Calculations on La1 Nb3 O6 (#182) (temperature: 300) with Boltzmann equation in PET-MAD, on a structure that the potential relaxed and DFT didn't yield a mean lattice thermal conductivity at 300 K by the Boltzmann equation in a learned potential of 14.55 W/(m K), a lattice thermal conductivity in its best direction at 300 K by the Boltzmann equation in a learned potential of 18.67 W/(m K), a lattice thermal conductivity in its worst direction at 300 K by the Boltzmann equation in a learned potential of 6.30 W/(m K), a ratio of the best direction's lattice thermal conductivity to the worst's at 300 K by the Boltzmann equation in a learned potential of 2.96, a mean lattice thermal conductivity with one isotope of each element at 300 K by the Boltzmann equation in a learned potential of 14.65 W/(m K) and a mean width of the phonons, as a share of their frequency, at 300 K by the Boltzmann equation in a learned potential of 0.70 %.
Calculations on ordered Mg0.875Zn0.125O (#225) (temperature: 300) with Boltzmann equation in PET-MAD, on a structure that the potential relaxed and DFT didn't yield a mean lattice thermal conductivity at 300 K by the Boltzmann equation in a learned potential of 19.89 W/(m K), a lattice thermal conductivity in its best direction at 300 K by the Boltzmann equation in a learned potential of 19.89 W/(m K), a lattice thermal conductivity in its worst direction at 300 K by the Boltzmann equation in a learned potential of 19.89 W/(m K), a ratio of the best direction's lattice thermal conductivity to the worst's at 300 K by the Boltzmann equation in a learned potential of 1.00, a mean lattice thermal conductivity with one isotope of each element at 300 K by the Boltzmann equation in a learned potential of 21.12 W/(m K) and a mean width of the phonons, as a share of their frequency, at 300 K by the Boltzmann equation in a learned potential of 1.09 %.
With Boltzmann equation in PET-OMat, on a structure that the potential relaxed and DFT didn't, we obtain for Np1 O6 Ti2 (#12) (temperature: 300) a mean lattice thermal conductivity at 300 K by the Boltzmann equation in a learned potential of 4.34 W/(m K), a lattice thermal conductivity in its best direction at 300 K by the Boltzmann equation in a learned potential of 5.62 W/(m K), a lattice thermal conductivity in its worst direction at 300 K by the Boltzmann equation in a learned potential of 3.49 W/(m K), a ratio of the best direction's lattice thermal conductivity to the worst's at 300 K by the Boltzmann equation in a learned potential of 1.61, a mean lattice thermal conductivity with one isotope of each element at 300 K by the Boltzmann equation in a learned potential of 4.35 W/(m K) and a mean width of the phonons, as a share of their frequency, at 300 K by the Boltzmann equation in a learned potential of 5.00 %.
With Boltzmann equation in PET-MAD, on a structure that the potential relaxed and DFT didn't, we obtain for Ca1 Cs1 P1 (#129) (temperature: 300) a mean lattice thermal conductivity at 300 K by the Boltzmann equation in a learned potential of 2.44 W/(m K), a lattice thermal conductivity in its best direction at 300 K by the Boltzmann equation in a learned potential of 3.14 W/(m K), a lattice thermal conductivity in its worst direction at 300 K by the Boltzmann equation in a learned potential of 1.03 W/(m K), a ratio of the best direction's lattice thermal conductivity to the worst's at 300 K by the Boltzmann equation in a learned potential of 3.04, a mean lattice thermal conductivity with one isotope of each element at 300 K by the Boltzmann equation in a learned potential of 2.46 W/(m K) and a mean width of the phonons, as a share of their frequency, at 300 K by the Boltzmann equation in a learned potential of 2.10 %.
With Boltzmann equation in PET-MAD, on a structure that the potential relaxed and DFT didn't, we obtain for Ca2 O8 Pt3 (#12) (temperature: 300) a mean lattice thermal conductivity at 300 K by the Boltzmann equation in a learned potential of 14.35 W/(m K), a lattice thermal conductivity in its best direction at 300 K by the Boltzmann equation in a learned potential of 18.37 W/(m K), a lattice thermal conductivity in its worst direction at 300 K by the Boltzmann equation in a learned potential of 7.34 W/(m K), a ratio of the best direction's lattice thermal conductivity to the worst's at 300 K by the Boltzmann equation in a learned potential of 2.50, a mean lattice thermal conductivity with one isotope of each element at 300 K by the Boltzmann equation in a learned potential of 14.47 W/(m K) and a mean width of the phonons, as a share of their frequency, at 300 K by the Boltzmann equation in a learned potential of 0.81 %.
With Boltzmann equation in PET-OMat, on a structure that the potential relaxed and DFT didn't, we obtain for Cl1 Ga1 O4 S1 (#15) (temperature: 300) a mean lattice thermal conductivity at 300 K by the Boltzmann equation in a learned potential of 1.70 W/(m K), a lattice thermal conductivity in its best direction at 300 K by the Boltzmann equation in a learned potential of 2.17 W/(m K), a lattice thermal conductivity in its worst direction at 300 K by the Boltzmann equation in a learned potential of 1.26 W/(m K), a ratio of the best direction's lattice thermal conductivity to the worst's at 300 K by the Boltzmann equation in a learned potential of 1.72, a mean lattice thermal conductivity with one isotope of each element at 300 K by the Boltzmann equation in a learned potential of 1.71 W/(m K) and a mean width of the phonons, as a share of their frequency, at 300 K by the Boltzmann equation in a learned potential of 5.53 %.
With Boltzmann equation in PET-MAD, on a structure that the potential relaxed and DFT didn't, we obtain for Al3 Ba1 Ga3 O12 Sr3 Te1 (#146) (temperature: 300) a mean lattice thermal conductivity at 300 K by the Boltzmann equation in a learned potential of 0.81 W/(m K), a lattice thermal conductivity in its best direction at 300 K by the Boltzmann equation in a learned potential of 1.06 W/(m K), a lattice thermal conductivity in its worst direction at 300 K by the Boltzmann equation in a learned potential of 0.68 W/(m K), a ratio of the best direction's lattice thermal conductivity to the worst's at 300 K by the Boltzmann equation in a learned potential of 1.55, a mean lattice thermal conductivity with one isotope of each element at 300 K by the Boltzmann equation in a learned potential of 0.81 W/(m K) and a mean width of the phonons, as a share of their frequency, at 300 K by the Boltzmann equation in a learned potential of 6.25 %.
Calculations on K1 La1 O2 (#166) (temperature: 300) with Boltzmann equation in PET-MAD, on a structure that the potential relaxed and DFT didn't yield a mean lattice thermal conductivity at 300 K by the Boltzmann equation in a learned potential of 4.49 W/(m K), a lattice thermal conductivity in its best direction at 300 K by the Boltzmann equation in a learned potential of 5.68 W/(m K), a lattice thermal conductivity in its worst direction at 300 K by the Boltzmann equation in a learned potential of 2.11 W/(m K), a ratio of the best direction's lattice thermal conductivity to the worst's at 300 K by the Boltzmann equation in a learned potential of 2.70, a mean lattice thermal conductivity with one isotope of each element at 300 K by the Boltzmann equation in a learned potential of 4.50 W/(m K) and a mean width of the phonons, as a share of their frequency, at 300 K by the Boltzmann equation in a learned potential of 3.33 %.
With Boltzmann equation in PET-MAD, on a structure that the potential relaxed and DFT didn't, we obtain for Mg1 S3 Zn2 (#44) (temperature: 300) a mean lattice thermal conductivity at 300 K by the Boltzmann equation in a learned potential of 19.12 W/(m K), a lattice thermal conductivity in its best direction at 300 K by the Boltzmann equation in a learned potential of 20.66 W/(m K), a lattice thermal conductivity in its worst direction at 300 K by the Boltzmann equation in a learned potential of 16.95 W/(m K), a ratio of the best direction's lattice thermal conductivity to the worst's at 300 K by the Boltzmann equation in a learned potential of 1.22, a mean lattice thermal conductivity with one isotope of each element at 300 K by the Boltzmann equation in a learned potential of 19.84 W/(m K) and a mean width of the phonons, as a share of their frequency, at 300 K by the Boltzmann equation in a learned potential of 1.20 %.
With Boltzmann equation in PET-MAD, on a structure that the potential relaxed and DFT didn't, we obtain for yttrium orthotantalate (#13) (temperature: 300) a mean lattice thermal conductivity at 300 K by the Boltzmann equation in a learned potential of 6.95 W/(m K), a lattice thermal conductivity in its best direction at 300 K by the Boltzmann equation in a learned potential of 8.45 W/(m K), a lattice thermal conductivity in its worst direction at 300 K by the Boltzmann equation in a learned potential of 4.83 W/(m K), a ratio of the best direction's lattice thermal conductivity to the worst's at 300 K by the Boltzmann equation in a learned potential of 1.75, a mean lattice thermal conductivity with one isotope of each element at 300 K by the Boltzmann equation in a learned potential of 6.96 W/(m K) and a mean width of the phonons, as a share of their frequency, at 300 K by the Boltzmann equation in a learned potential of 1.87 %.
Calculations on Cs2 Se4 Zn3 (#72) (temperature: 300) with Boltzmann equation in PET-MAD, on a structure that the potential relaxed and DFT didn't yield a mean lattice thermal conductivity at 300 K by the Boltzmann equation in a learned potential of 0.89 W/(m K), a lattice thermal conductivity in its best direction at 300 K by the Boltzmann equation in a learned potential of 1.03 W/(m K), a lattice thermal conductivity in its worst direction at 300 K by the Boltzmann equation in a learned potential of 0.65 W/(m K), a ratio of the best direction's lattice thermal conductivity to the worst's at 300 K by the Boltzmann equation in a learned potential of 1.59, a mean lattice thermal conductivity with one isotope of each element at 300 K by the Boltzmann equation in a learned potential of 0.90 W/(m K) and a mean width of the phonons, as a share of their frequency, at 300 K by the Boltzmann equation in a learned potential of 2.91 %.
With Boltzmann equation in PET-OMat, on a structure that the potential relaxed and DFT didn't, we obtain for Ba2 Bi1 Gd1 O6 (#12) (temperature: 300) a mean lattice thermal conductivity at 300 K by the Boltzmann equation in a learned potential of 1.83 W/(m K), a lattice thermal conductivity in its best direction at 300 K by the Boltzmann equation in a learned potential of 2.14 W/(m K), a lattice thermal conductivity in its worst direction at 300 K by the Boltzmann equation in a learned potential of 1.66 W/(m K), a ratio of the best direction's lattice thermal conductivity to the worst's at 300 K by the Boltzmann equation in a learned potential of 1.28, a mean lattice thermal conductivity with one isotope of each element at 300 K by the Boltzmann equation in a learned potential of 1.83 W/(m K) and a mean width of the phonons, as a share of their frequency, at 300 K by the Boltzmann equation in a learned potential of 5.13 %.
Calculations on Cd2 Mg1 Sb2 (#137) (temperature: 300) with Boltzmann equation in PET-MAD, on a structure that the potential relaxed and DFT didn't yield a mean lattice thermal conductivity at 300 K by the Boltzmann equation in a learned potential of 0.62 W/(m K), a lattice thermal conductivity in its best direction at 300 K by the Boltzmann equation in a learned potential of 0.67 W/(m K), a lattice thermal conductivity in its worst direction at 300 K by the Boltzmann equation in a learned potential of 0.53 W/(m K), a ratio of the best direction's lattice thermal conductivity to the worst's at 300 K by the Boltzmann equation in a learned potential of 1.25, a mean lattice thermal conductivity with one isotope of each element at 300 K by the Boltzmann equation in a learned potential of 0.63 W/(m K) and a mean width of the phonons, as a share of their frequency, at 300 K by the Boltzmann equation in a learned potential of 6.19 %.
Calculations on Na1 S6 V1 W2 (#193) (temperature: 300) with Boltzmann equation in PET-MAD, on a structure that the potential relaxed and DFT didn't yield a mean lattice thermal conductivity at 300 K by the Boltzmann equation in a learned potential of 8.63 W/(m K), a lattice thermal conductivity in its best direction at 300 K by the Boltzmann equation in a learned potential of 12.63 W/(m K), a lattice thermal conductivity in its worst direction at 300 K by the Boltzmann equation in a learned potential of 0.63 W/(m K), a ratio of the best direction's lattice thermal conductivity to the worst's at 300 K by the Boltzmann equation in a learned potential of 20.20, a mean lattice thermal conductivity with one isotope of each element at 300 K by the Boltzmann equation in a learned potential of 8.81 W/(m K) and a mean width of the phonons, as a share of their frequency, at 300 K by the Boltzmann equation in a learned potential of 0.84 %.
Calculations on Ir1 Na1 Se2 (#166) (temperature: 300) with Boltzmann equation in PET-MAD, on a structure that the potential relaxed and DFT didn't yield a mean lattice thermal conductivity at 300 K by the Boltzmann equation in a learned potential of 5.03 W/(m K), a lattice thermal conductivity in its best direction at 300 K by the Boltzmann equation in a learned potential of 6.78 W/(m K), a lattice thermal conductivity in its worst direction at 300 K by the Boltzmann equation in a learned potential of 1.51 W/(m K), a ratio of the best direction's lattice thermal conductivity to the worst's at 300 K by the Boltzmann equation in a learned potential of 4.50, a mean lattice thermal conductivity with one isotope of each element at 300 K by the Boltzmann equation in a learned potential of 5.07 W/(m K) and a mean width of the phonons, as a share of their frequency, at 300 K by the Boltzmann equation in a learned potential of 2.02 %.
Calculations on ordered Cu2ZnSn0.5Si0.5Te4 (#81) (temperature: 300) with Boltzmann equation in PET-MAD, on a structure that the potential relaxed and DFT didn't yield a mean lattice thermal conductivity at 300 K by the Boltzmann equation in a learned potential of 7.60 W/(m K), a lattice thermal conductivity in its best direction at 300 K by the Boltzmann equation in a learned potential of 7.77 W/(m K), a lattice thermal conductivity in its worst direction at 300 K by the Boltzmann equation in a learned potential of 7.26 W/(m K), a ratio of the best direction's lattice thermal conductivity to the worst's at 300 K by the Boltzmann equation in a learned potential of 1.07, a mean lattice thermal conductivity with one isotope of each element at 300 K by the Boltzmann equation in a learned potential of 7.77 W/(m K) and a mean width of the phonons, as a share of their frequency, at 300 K by the Boltzmann equation in a learned potential of 1.19 %.